## orthorhombic bismuth metasilicate in Cmc21
DD-r2SCANH with spin-orbit coupling results
theoretical band gap Eg: 4.48 eV

## Ti2MnFe3 in P63/mmc
r2SCAN+DMFT at 600 K with a fixed double counting, paramagnetic, with an assumed rate for phonons results
electrical resistivity at 600 K from dynamical mean-field theory: 93 μΩ·cm

## LiGaSi2Se6 in Cc
HSEsol results
electronic dielectric constant: 5.37
lowest zone-center optical phonon frequency: 41 cm⁻¹
max. Gamma-point phonon frequency (incl. LO/TO splitting): 504 cm⁻¹

## In2(CN2)3 in R-3c
DFT-r2SCAN results
κ_lat along the a axis at room temperature from the phonon Boltzmann equation in r2SCAN: 3.34 W m⁻¹ K⁻¹
lattice thermal conductivity along the b axis at room temperature (BTE, r2SCAN): 3.34 W m⁻¹ K⁻¹
κL,c(300 K) from DFT (r2SCAN) + phonon BTE: 6.67 W m⁻¹ K⁻¹
thermal-conductivity-weighted median phonon mean free path at room temperature from r2SCAN BTE calculations: 22.4 nm
average LTC at room temperature excluding isotope scattering, from r2SCAN Boltzmann transport calculations: 4.45 W m⁻¹ K⁻¹
4-phonon to total scattering rate ratio for heat-carrying modes (phonon BTE, r2SCAN, 300 K): 33.3 %